Computed values

formula, symmetry, system, functional, remark, result
La2MgGeO6, R-3, "interstitial H, in the growth that favours it most", r2SCAN with HSE06 band edges, -, defect formation energy with EF halfway between the VBM and CBM 1.82 eV
InTaSe₂(101̄1) surface, "P6̄m2, hexagonal", "outermost layer In, subsurface Se and, on the other side, outermost layer Ta, subsurface Se", r2SCAN, -, average surface energy 0.69 J/m^2; directionally averaged mean tensile surface stress f -0.2 N/m
Rh, P63/mmc, "(0001) surface, ending in Rh over Rh", r2SCAN, -, average surface energy 2.25 J/m^2; directionally averaged mean tensile surface stress f 3.1 N/m
6H-ZnS, P63mc, "(21-30) surface, ending in half a plane of ZnS over ZnS", r2SCAN, -, change in distance of the outermost Zn atoms from the slab midplane on relaxation -0.52 Å; change in distance of the outermost S atoms from the slab midplane on relaxation 0.09 Å
cubic Sc₂O₃, "Ia3̄, cubic", fluorine–magnesium defect pair (F_O–Mg_Sc), HSE06, -, metastable acceptor level (-1/0) above Ev 5.61 eV; metastable acceptor level (-1/0) below Ec 0.09 eV
Ti₅S₈(201̄) surface, "C2/m, monoclinic", "outermost layer half a plane of Ti, subsurface 4 S", r2SCAN, -, surface formation energy 0.63 J/m^2
Sr₄RhO₆, "R3̄c, rhombohedral", "neutral strontium vacancy defect (Vac_Sr), site 6a at 0 0 0.25, Sr-rich", r2SCAN, -, defect formation energy (no ionic relaxation) 6.85 eV; ΔM_tot 2 μ_B
Ca₂(O₂)Br₂, "C2/m, monoclinic", -, r2SCAN+rVV10, -, calculated Eg (monolayer) 3.36 eV; calculated minimum vertical band gap of the free-standing layer 3.55 eV
BaSc2Te4, Pnma, "Te vacancy, site 4c at 0.38 0.25 0.53, in the growth that favours it most", r2SCAN+rVV10 with HSE06 band edges, further charges may be stable, "formation energy (charge +2, Fermi level at VBM) 0.03 eV; formation energy (charge +1, Fermi level at VBM) 0.98 eV; formation energy (charge 0, Fermi level at VBM) 2.00 eV"
InGa3O6, P-1, Dy on In's site, r2SCAN with HSE06 band edges, 4f levels left out, donor level (0/+1) above Ev 0.76 eV; donor level (0/+1) below Ec 3.00 eV
K₃GdAs₂S₈(010) surface, "C2/c, monoclinic", "outermost layer half a plane of K, subsurface KS₂", r2SCAN+rVV10, -, scalar surface stress ½ Tr f (positive if tensile) 0.2 N/m
RhSb₂(001) surface, "P2₁/c, monoclinic", "outermost layer Sb, subsurface Sb and Rh", r2SCAN, -, surface formation energy 0.94 J/m^2